DFT results

With HSE06 hybrid DFT, we obtain for the (Ga_{Zr} + Nb_{Zr}) complex in monoclinic zirconium dioxide (charge +1, spin 1/2, about C1 symmetry, nucleus: Nb with 7 O at 1.93 to 2.31 Å, part of the defect, 4.1 Å from the atom with the most spin) (remark: transition-metal guests' couplings missed their lab check; a lower, rearranged state exists) an A_iso(⁹³Nb) of 0.82 MHz and an anisotropic hyperfine constant b of ⁹³Nb (A∥ = a + 2b) of 0.34 MHz.